Within r²SCAN, Ti6FeRh (I4/mmm) is found to have an elastic constant (C12) of 102 GPa.
Within r²SCAN, BaGe₂NiPd (I-4m2) is found to have an elastic constant (C44) of 14.3 GPa.
PdTe₄ (Pmna) was studied in r2SCAN+rVV10, where its elastic constant (C13) equals 43.2 GPa and its elastic constant (C33) equals 88.9 GPa.
Within r2SCAN+rVV10, IrLa₄Te₃ (Cmmm) is found to have an elastic constant (C12) of 33.5 GPa, an elastic constant (C22) of 105 GPa and an elastic constant (C23) of 30.1 GPa.
AgIn₂MgSc₄ (R-3m) was studied in r²SCAN, where its elastic constant (C44) equals 31.7 GPa.
NbI3 (C2/c) was studied in r2SCAN+rVV10, where its elastic constant (C11) equals 24.3 GPa, its elastic constant (C12) equals 6.3 GPa, its elastic constant (C13) equals 6.5 GPa, its elastic constant (C22) equals 24.3 GPa, its elastic constant (C23) equals 6.2 GPa and its elastic constant (C33) equals 40.9 GPa.
FeLa (R-3m) was studied in r2SCAN+rVV10, where its elastic constant (C11) equals 34.4 GPa.
Within r²SCAN, GeLaNNi (P4/nmm) is found to have an elastic constant (C66) of 70.3 GPa.
Within r²SCAN, Nb5W4Mn (P4/mmm) is found to have an elastic constant (C44) of 44.6 GPa.
Within r2SCAN+U+rVV10, Co₃O₈Te (C2/m) is found to have an elastic constant (C44) of 15.3 GPa, an elastic constant (C55) of 13.7 GPa, an elastic constant (C66) of 160 GPa, an elastic constant (C15) of -3.7 GPa, an elastic constant (C25) of 4.8 GPa and an elastic constant (C35) of 0.0 GPa.
Within r²SCAN, CoIr₄Sc₅ (P4/mmm) is found to have an elastic constant (C33) of 242 GPa.
CMn₂ (P-31m) was studied in r²SCAN, where its elastic constant (C11) equals 280 GPa, its elastic constant (C12) equals 135 GPa, its elastic constant (C13) equals 94.0 GPa, its elastic constant (C33) equals 274 GPa, its elastic constant (C44) equals 57.1 GPa and its elastic constant (C15) equals 15.6 GPa.
AgBi₂IrO₈ (Cmmm) was studied in r²SCAN, where its elastic constant (C44) equals 18.7 GPa.
Within r²SCAN, Ga₅Mn₂Ti₄ (P2/m) is found to have an elastic constant (C44) of 24.3 GPa and an elastic constant (C35) of -0.4 GPa.
Within r²SCAN, Ti2MnFe (P4/mmm) is found to have an elastic constant (C13) of 26.2 GPa and an elastic constant (C33) of 73.6 GPa.
Within r²SCAN, CuNiSe₂ (P-1) is found to have an elastic constant (C23) of 25.3 GPa.